r2SCAN0 gives Cd2SrBaSb2Br2 in P2/m (remark: doubtful: it includes the strain energy of another functional's geometry) an energy of mixing from SrCdSbBr and BaCdSbBr in the R-3m structure of -0.357 meV/atom.
HSE06 hybrid DFT predicts that Cd4Sr3BaSb4Br4 in Pm (remark: doubtful: it includes the strain energy of another functional's geometry) has an energy of mixing from SrCdSbBr and BaCdSbBr in the R-3m structure of -0.387 meV/atom.